Calculated properties

Formula & Space group & System & Functional & Remark & Result \\
\hline
V6GeSb (110) & Pm-3 & top layer half a layer of GeSb, then 2 V & r²SCAN & - & isotropic part of the surface stress tensor (positive for tension) 3.1 N/m \\
AuKS5 (100) & Ibam & top layer 4 S, then S, from the bulk band edges & r²SCAN & - & EA 3.92 eV \\
C15 HfZn2 & Fd-3m & (110) surface, ending in Zn over HfZn and, on the other side, ending in HfZn over Zn & r²SCAN & - & average surface energy 1.84 J m-2; azimuthally averaged mean surface stress (tensile > 0) 1.5 N/m \\
wurtzite gallium nitride & - & (V_N + Ca_Ga) complex & r²SCAN & - & ΔE relative to the closest pair (lowest found, q = +2, d = 3.23 Å) 0.89 eV; ΔE relative to the closest pair (lowest found, q = +2, d = 3.73 Å) 1.22 eV; ΔE relative to the closest pair (lowest found, q = +2, d = 3.74 Å) 1.29 eV; ΔE relative to the closest pair (lowest found, q = +2, d = 4.54 Å) 1.28 eV \\
ScZr4Se8 & R-3m & neutral Sc vacancy, Sc-rich & r²SCAN & - & formation energy without structural relaxation 2.87 eV; net moment change 0.0 Bohr magnetons \\
InGeTe3 & P-31m & H_i defect & DD-RSH-CAM & - & E(+/-) - E_VBM 0.95 eV; E_CBM - E(+/-) 0.17 eV \\
hexagonal Ge2Sb2Te5 & P-3m1 & Ge and Sb on each other's sites, charge: 0 & r²SCAN+rVV10 & - & total energy change on exchanging the positions of two nearby atoms 0.06 eV \\
hexagonal lanthanum oxide & P-3m1 & (Y_La + Ge_La) complex & PBE0 & Ge_La–Y_La(-1) has rearranged away from the named sites; the host may rearrange around Ge_La–Y_La(-1); the host may rearrange around Ge_La–Y_La(-3) & E(-/3-) - E_VBM 4.88 eV \\
AlY2 (001) & Pnma & top layer Y, then Al & r²SCAN & - & surface energy γ 1.29 J m-2 \\
Na2LuMoO8P & Ibca & V_O defect, 16f site at (0.24, 0.01, 0.57) & DD-RSH-CAM & further charges may be stable & E(2+/+) - E_VBM 5.23 eV; E_CBM - E(2+/+) 2.96 eV; E(+/0) - E_VBM 5.83 eV; E_CBM - E(+/0) 2.36 eV \\
BAs & - & Ar migration by the interstitial mechanism, zinc-blende, charge 0 & RPA+ on r²SCAN's orbitals & this method missed its lab check & barrier to long-range migration in 3D 1.66 eV \\
RhRuBaGe2 (001) & I-4m2 & top layer half a layer of Ba, then Ge & r²SCAN & - & isotropic part of the surface stress tensor (positive for tension) 0.5 N/m \\
MoZrO5 (100) & C2/c & top layer O, then O and ZrMoO, from the bulk band edges & HSE06 & - & valence band maximum below the vacuum level 8.03 eV \\
GeNb2Te4 & P2_1/c & N_Te defect, at (0.37, 0.74, 0.12) on a 4e lattice site & r²SCAN+rVV10 with HSE06 band edges & - & E(0/-) - E_VBM 0.19 eV; E_CBM - E(0/-) 0.05 eV \\
α-quartz germanium dioxide & - & Cl diffusing interstitially, q = -1 & HSE06 & - & migration energy along [0 0 1] 0.15 eV \\
AgCuZnSnSe4 & I-4 & Sr on Ag's site & r²SCAN+rVV10 with HSE06 band edges & - & E(+/0) - E_VBM 0.78 eV; E_CBM - E(+/0) 0.01 eV \\